DFT results

crystal & space group & functional & abs. cross section per particle volume (small sphere in water, 400–700 nm) [μm²/μm³] & abs. cross section per particle volume (small sphere in water, 700–1350 nm) [μm²/μm³] \\
\hline
Ba$_{2}$AgS$_{2}$I$_{2}$ & No. 139 & r2SCAN+rVV10 & 8.1 & 9.5 \\
Pd3Si & C2/m & DFT (r2SCAN) & 16 & 4.0 \\
Sr4Mg3Al5 & P63/mmc & DFT (r2SCAN) & 18 & 4.2 \\
TmAu$_{3}$ & No. 59 & DFT (r2SCAN) & 25 & 4.9 \\
Ca$_{2}$Ag$_{2}$Al & No. 71 & DFT (r2SCAN) & 37 & 4.3 \\
La$_{2}$ScMg$_{6}$ & No. 191 & DFT (r2SCAN) & 20 & 4.3 \\
RhZn$_{2}$Ge & No. 194 & DFT (r2SCAN) & 13 & 5.2 \\
Ba$_{2}$GaN & No. 62 & r2SCAN+rVV10 & 20 & 16 \\
EuTc2O8 & P-3m1 & r2SCAN+rVV10 & 2.5 & 5.2 \\
Zr$_{6}$Ru$_{5}$Ir & No. 71 & DFT (r2SCAN) & 11 & 5.0 \\
SrPt$_{2}$ZnAl & No. 119 & DFT (r2SCAN) & 22 & 6.1 \\
ZrAu$_{2}$ & No. 191 & DFT (r2SCAN) & 14 & 5.3 \\
Sr$_{2}$MgCu$_{4}$Zn$_{3}$ & No. 115 & DFT (r2SCAN) & 29 & 3.0 \\
NiAl$_{2}$Si & No. 62 & DFT (r2SCAN) & 10 & 3.8 \\
Nb2C & Pnma & DFT (r2SCAN) & 11 & 4.0 \\
L21 Ni$_{2}$NbAl & - & DFT (r2SCAN) & 8.7 & 6.1 \\
AsBiInSr2 & P21/m & r2SCAN+rVV10 & 24 & 6.9 \\
Ba$_{2}$GeSi & No. 38 & DFT (r2SCAN) & 12 & 4.9 \\
Sc3Pd12Al & P4/mmm & DFT (r2SCAN) & 9.8 & 5.8 \\
BaSr$_{2}$Ag$_{6}$ & No. 191 & DFT (r2SCAN) & 33 & 8.4 \\
Y2PtIn8 & P4/mmm & DFT (r2SCAN) & 13 & 4.1 \\
ScNi$_{2}$B & No. 180 & DFT (r2SCAN) & 13 & 4.3 \\
Mg$_{2}$Zn$_{5}$Ga$_{3}$ & No. 72 & DFT (r2SCAN) & 9.4 & 2.9 \\
NiPtSb & No. 11 & DFT (r2SCAN) & 15 & 5.9 \\
Y$_{2}$ReC$_{2}$ & No. 62 & DFT (r2SCAN) & 15 & 6.8 \\
MgTiIrIn & No. 99 & DFT (r2SCAN) & 9.8 & 3.0 \\
La2Pt2Ga & Cmmm & DFT (r2SCAN) & 18 & 6.0 \\
Zr2IrAl8 & P4/mmm & DFT (r2SCAN) & 15 & 6.6 \\
CaPd2Ag3 & P6/mmm & DFT (r2SCAN) & 27 & 6.8 \\
PdS$_{2}$ (palladium disulfide) & No. 58 & DFT (r2SCAN) & 24 & 12 \\
Ca$_{2}$IrPdP$_{2}$ & No. 26 & DFT (r2SCAN) & 15 & 3.9 \\
Cu$_{3}$AsSeS$_{3}$ & No. 8 & DFT (r2SCAN) & 10 & 6.9 \\